The reaction Ru(cymene)(chd) → Ru(chd)* + cymene* (Ru(cymene)(chd) = (1,3-cyclohexadiene)(p-cymene)ruthenium) at a full inhibitor layer of bis(dimethylamino)dimethylsilane (bound by SiMe2(NMe2)2 → SiC4H12N* + C2H6N*; 1.1 per nm²), less one molecule per cell, on bare TiN(100) (1.78 nm² cell) was studied in r2SCAN+rVV10 (remark: not checked against measurements; from a constrained structure, not a true saddle), where its ETS − E(separated reactants) equals 0.97 eV and its surface reaction barrier starting from the adsorbed state equals 2.33 eV.

The reaction Mo(PhEt)(PhEt·H)* + H2 → Mo(PhEt·H)(H2)* + PhEt (with the co-reactant's H-H bond parted) on a-TiO2 (4.1 OH/nm²) bearing O-Mo(PhEt)(PhEt·H)* formed by O-H* + Mo(PhEt)2 → O-Mo(PhEt)(PhEt·H)* (1.46 nm² supercell, gas pressure 10 Pa) was studied in transition-state theory on HSE06-D3(BJ)//r2SCAN+rVV10 (remark: not checked against measurements; a higher saddle may lie on the way; a lower path may exist; an unconfirmed saddle; from a constrained structure, not a true saddle; its electronic state is in doubt; one patch of a glass that a learned potential made; the precursor's own reaction is doubtful), where its log10 of the surface reaction rate constant relative to the adsorbed state, k in s⁻¹, T = 250 °C equals -1.3.

Within r2SCAN+rVV10, the reaction Ru(dmbd)(CO)3 → Ru(dmbd)(CO)2* + CO (Ru(dmbd)(CO)3 = tricarbonyl(2,3-dimethylbutadiene)ruthenium) on amorphous Si2N2O (1.7 NH2/nm², 3.4 OH/nm², 3.4 NH/nm²) (surface cell area 1.18 nm²) (remark: its edge-sharing tetrahedra may be unusually reactive; one patch of a glass that a learned potential made; the slab has a lower form) is found to have a newly formed Ru-O bond length in the product of 2.35 Å.

The reaction [C4H9S]* + HfCl4 → Cl* + [C4H9S]HfCl3 at a full inhibitor layer of butanethiol (bound by BuSH → C4H9S* + ½ H2; 6.5 per nm²) on clean (110)-oriented NiAl surface (surface cell area 0.92 nm²) was studied in r2SCAN+rVV10 (remark: not checked against measurements), where its reaction energy to the adsorbed products, relative to the separated reactants equals 0.08 eV.

Within transition-state theory on r2SCAN+rVV10, tetrakis(dimethylamido)zirconium adsorbed on a full inhibitor layer of butanethiol (bound by BuSH → C4H9S* + ½ H2; 6.1 per nm²), less one molecule per cell, on W (110), bare (1.48 nm² supercell, gas pressure 10 Pa) (remark: not checked against measurements; the reference layer relaxed to a lower form; with estimated vibrations) is found to have a common logarithm of the fraction of sites occupied by the intact molecule at equilibrium at 250 °C, disregarding reactions of -9.2.

Within r2SCAN+rVV10, tricarbonyl(trimethylenemethane)ruthenium adsorbed on a full inhibitor layer of (dimethylamino)trimethylsilane (bound by SiMe3(NMe2) → SiC3H9* + C2H6N*; 1.1 per nm²) on ruthenium (0001) surface with an ordered (2×2) oxygen adlayer in hcp hollows at 1/4 monolayer coverage (surface cell area 1.76 nm²) (remark: not checked against measurements; the inhibitors move aside, over an unknown barrier) is found to have an adsorption energy for molecular (undissociated) adsorption, negative if favorable of -2.21 eV.

Within transition-state theory on optB88-vdW//r2SCAN+rVV10, the reaction Mo(C6H6)(C6H6·H)* + H2 → Mo(C6H6·H)(H2)* + C6H6 (with the co-reactant's H-H bond parted) on methylated amorphous SiO2 (a model of SiOCH), with 2.8 Si-CH3 and 1.4 OH per nm², carrying the product of O-H* + Mo(C6H6)2 → O-Mo(C6H6)(C6H6·H)* (1.45 nm² supercell, gas pressure 10 Pa) (remark: not checked against measurements; a lower path may exist; one patch of a glass that a learned potential made; the slab may have a lower form) is found to have an Arrhenius activation energy of the reaction from the adsorbed state at 250 °C of 0.78 eV, a log10 of the surface reaction rate constant relative to the adsorbed state, k in s⁻¹, T = 250 °C of 3.7 and a log10 of the reactive sticking coefficient at 250 °C of -8.9.

Within transition-state theory on rev-vdW-DF2//r2SCAN+rVV10, the reaction [C6H6N]* + Si2Cl6 → Cl* + [C6H6N]Si(SiCl3)Cl2 at a full inhibitor layer of aniline (bound by aniline → C6H6N* + ½ H2; 5.4 per nm²) on bare Cu(111) (1.48 nm² cell, gas at 10 Pa) (remark: not checked against measurements; a surface atom is drawn up, over an unknown barrier; with estimated vibrations) is found to have an EA (Arrhenius) for volatile product desorption at 400 °C of 0.74 eV and a log10 of the rate coefficient for desorption of the gaseous product in s⁻¹ at 400 °C of 12.5.

The reaction Cl* + RuO4 → RuO4Cl* (bound by one of its O in the place of that Cl) on chlorinated (-111) face of monoclinic-phase HfO2 with 2.3 singly coordinated and 6.9 bridging Cl ligands per nm² (1.31 nm² supercell, gas pressure 10 Pa) was studied in transition-state theory on optB88-vdW//r2SCAN+rVV10 (remark: r2SCAN+rVV10 missed its lab check on sticking probabilities; includes the strain of a crowded layer), where its Arrhenius activation energy of the reaction from the adsorbed state at 250 °C equals 1.11 eV, its log10 of the surface reaction rate constant relative to the adsorbed state, k in s⁻¹, T = 250 °C equals 0.3, its log10 of the backward rate constant (s⁻¹) at 250 °C equals 9.9 and its log10 of the forward rate per site in s⁻¹ at 250 °C, ignoring the reverse reaction equals -7.7.

Within transition-state theory on HSE06-D3(BJ)//r2SCAN+rVV10, H2 adsorbed on β-Si3N4(0001) with 6.0 OH and 6.0 NH per nm², carrying the product of O-H* + Ru(acac)2(CO)2 → O-Ru(acac)(CO)2* + Hacac (surface cell area 1.50 nm²) (remark: not checked against measurements; the precursor's own reaction is doubtful; the slab has a lower form) is found to have an activation energy of non-dissociative desorption at 250 °C (Arrhenius) of 0.38 eV, a common logarithm of k_des in s⁻¹ for the molecularly adsorbed species leaving intact at 150 °C of 10.9, a common logarithm of k_des in s⁻¹ for the molecularly adsorbed species leaving intact at 250 °C of 11.8, a common logarithm of k_des in s⁻¹ for the molecularly adsorbed species leaving intact at 350 °C of 12.4 and a common logarithm of k_des in s⁻¹ for the molecularly adsorbed species leaving intact at 450 °C of 12.8.

Within r2SCAN+rVV10, MoO2Cl2 adsorbed on a full inhibitor layer of benzenethiol (bound by PhSH → C6H5S* + ½ H2; 2.0 per nm²), less one molecule per cell, on Mo (110), bare (surface cell area 1.54 nm²) (remark: not checked against measurements) is found to have an adsorption energy for molecular (undissociated) adsorption, negative if favorable of -4.79 eV.

The reaction C7H18NO3Si* + H* → C7H19NO3Si at a full inhibitor layer of (3-aminopropyl)triethoxysilane (bound by APTES + H* → SiC7H18NO2* + C2H6O; 0.9 per nm²) on a-Al2O3 with a surface OH coverage of 7.2 per nm² (surface cell area 1.11 nm²) was studied in r2SCAN+rVV10 (remark: one patch of a glass that a learned potential made; the slab has a lower form), where its H–O separation at the saddle point for the bond that forms equals 1.12 Å, its O–H separation at the saddle point for the bond that breaks equals 1.30 Å, its N–Al separation at the saddle point for the bond that breaks equals 2.06 Å, its O–Al separation at the saddle point for the bond that breaks equals 2.15 Å, its minimum possible magnitude of the transition state's imaginary frequency equals 266 cm-1 and its ΔE_ZPE‡ equals -0.10 eV.